DFT results

- CuAuCs2Se2 (No. 12): DFT-PBEsol theoretical minimum direct band gap 1.359 eV
- ZrICl (C2/m), sheet, 1 layer: optB86b-vdW theoretical minimum direct band gap 0.717 eV
- TaZrAlO6 (No. 102): r2SCAN+D3(BJ)-ATM theoretical minimum direct band gap 3.337 eV
- (100)-oriented Zn5S4Se surface (No. 119), film thickness 5.7 Å: DFT-HSE06 theoretical minimum direct band gap 3.362 eV
- HfSn2SiO6 (No. 146), isolated sheet, 3 layers thick: DFT-HSE06 theoretical minimum direct band gap 3.960 eV
- HfTeH2 (R3m), (11-20) surface, 5.3 Å film: DFT-HSE06 theoretical minimum direct band gap 1.667 eV
- MoSeTe (P63mc): evGW0@r2SCAN theoretical minimum direct band gap 1.670 eV
- (11-20)-oriented AlInNSb surface (No. 156), film thickness 7.8 Å: DFT-r2SCAN theoretical minimum direct band gap 0.264 eV
- Y4N2STe2 (No. 12): HSEsol+SOC theoretical minimum direct band gap 1.629 eV, directionally averaged hole effective mass (harmonic mean) 0.362 mₑ
- (110)-oriented thortveitite-type Ca2As2O7 surface, film thickness 5.5 Å: DFT-HSE06 (remark: doubtful: the cells may differ in a second way, such as a distortion that only some of them made, so their differences needn't come from the stated change) theoretical minimum direct band gap 5.530 eV
- (010)-oriented Cd2PbSeTe2 surface (No. 8), film thickness 6.8 Å: DFT-PBEsol theoretical minimum direct band gap 1.434 eV
- CaZnSn (Pnma), (001) surface, 4.0 Å film: HSEsol theoretical minimum direct band gap 0.806 eV
- BiGaNi2Hf2 (No. 122): HSE03 theoretical minimum direct band gap 0.325 eV
- IrMgRbCl6 (No. 149): r2SCAN+SOC theoretical minimum direct band gap 2.461 eV
- In2Ga6Se7S (Cm): r2SCAN+D3(BJ) theoretical minimum direct band gap 1.302 eV
- BiCuS2 (No. 166): r2SCAN+D4 theoretical minimum direct band gap 1.607 eV; vs lab value: BiCuS2 (Pnma): band gap 1.65 eV